Computed values

Within r²SCAN+rVV10, a surface Ru atom (bonded to 9 Ru, and to C of the adsorbate; 0.1 Å above the adsorbate-free surface's top heavy atom) beside intact adsorbed CO on pristine ruthenium (0001) substrate (coverage 0.99 × 10¹⁴ cm⁻²) is found to have a shortest Ru–Ru bond length of 2.70 Å, a maximum bond distance r_max(Ru–Ru) of 2.72 Å and a surface–adsorbate Ru–C bond length of 1.88 Å.